Calculated properties

| formula | space group | case | theory | remark | result |
|---|---|---|---|---|---|
| V5Ti | #10 | - | LDA (VWN) | - | density of states within about 0.4 eV of the Fermi level 1.640 states/eV per atom |
| CsMg2Hg2As3 | Pmmm | - | r2SCANh | - | calculated band gap 0.70 eV |
| Pd3In | Pm-3m | Cd substituting for Pd, 1 in 24 | BEEF-vdW | - | density of states within about 0.4 eV of the Fermi level 0.615 states/eV per atom |
| MoWSeTe3 | #25 | - | GW (G0W0 from r2SCAN) | - | calculated widest gap near the Fermi level 1.083 eV; calculated gap between filled and empty levels 1.083 eV |
| pyroxene ZnCaGe2O6 | - | substitutional indium on the germanium site, sublattice concentration 1/8 | DFT (LDA) | - | net spin moment of the cell 1.001 μB; largest spin moment on one atom 0.201 μB |
| In6PAs5 | R3 | O substituting for As (site 2 of 3), 1 in 20 | HISS | doubtful | net spin moment of the cell 1 μB |
| Ni2MgTe3 | #182 | - | WC | - | volume 20.6 Å³ per atom |
| IrCuGeS4 | #74 | substitutional silicon on the germanium site, sublattice concentration 1/4 | DFT (LDA) | doubtful: it includes the strain energy of another functional's geometry | substitution energy -0.91 eV |
| AlSr | - | (11-20)-oriented slab, thickness ≈ 9 Å, In substituted for the outermost Al | DFT (r2SCAN) | - | work function 3.37 eV |
| Ga2PdMn (110) | #123 | 7.9 Å thick film | DFT (r2SCAN) | - | density of states within about 0.2 eV of the Fermi level 0.487 states/eV per atom; spin polarisation near the Fermi level -14.84 %; largest spin moment on one atom 3.491 μB |
| TaCoSi | F-43m | Nb substituting for Ta, 1 in 8 | TM | - | calculated widest gap near the Fermi level 1.250 eV; calculated gap between filled and empty levels 1.250 eV |
| Rh3BaGe2 | #191 | substitutional aluminum on the germanium site, sublattice concentration 1/12 | r2SCAN+SOC | doubtful: it includes the strain energy of another functional's geometry | substitution energy -0.09 eV |
| Zn3Au2Nb (101) | #123 | 5.5 Å thick film | DFT-PBEsol | - | work function 4.52 eV |
| RhYMg | #62 | substitutional zinc on the magnesium site, sublattice concentration 1/8 | r2SCAN+SOC | - | density of states within about 0.4 eV of the Fermi level 0.486 states/eV per atom |
| wurtz-stannite CdAg2SiS4 | - | substitutional chromium on the cadmium site, sublattice concentration 1/4 | DFT (r2SCAN) | - | net spin moment of the cell 4 μB; largest spin moment on one atom 3.468 μB |
| MgHf5N6 | C2/m | (010) surface, 4.7 Å film | DFT-PBEsol | - | surface energy 3.62 J/m² |
| IrAl3 | P63/mmc | - | DFT (r2SCAN) | - | volume 15.3 Å³ per atom |
| PtZr2Si2 | #12 | substitutional hafnium on the zirconium site, sublattice concentration 1/14 | SevenNet-0 (machine-learned potential) | - | substitution energy 0.15 eV |
| Al4In2N5As | #156 | substitutional zinc on the indium site (site 1 of 2), sublattice concentration 1/6 | rev-vdW-DF2 | doubtful: it includes the strain energy of another functional's geometry | substitution energy -1.06 eV |
| Sr2MgS2I2 | I4/mmm | - | hybrid DFT (HSE06) | - | shear modulus (Hill average) 18.26 GPa; Young's modulus (Hill average) 46.89 GPa; elastic constant C11 75.59 GPa; elastic constant C12 29.71 GPa; elastic constant C13 18.71 GPa; elastic constant C33 50.22 GPa |
| alpha-V2O5 | Pmmn | Mn substituting for V, 12.5% Mn | DFT (r2SCAN) | - | lattice constant a 3.564 Å; lattice constant b 11.37 Å; lattice constant c 4.409 Å; mean distance from the doped site to its 5 nearest neighbours 1.789 Å; change in volume per atom 0.141 % |
| ThPtIn | P-62m | - | hybrid DFT (HSE06) | - | calculated band gap 0.00 eV |
| MgHg2STeSe | P1 | - | hybrid DFT (HSE06) | - | mean distance from Se to its 4 nearest neighbours 2.641 Å |
| CaIrCoSi2 | I-4m2 | - | HSEsol | - | calculated band gap 0.00 eV |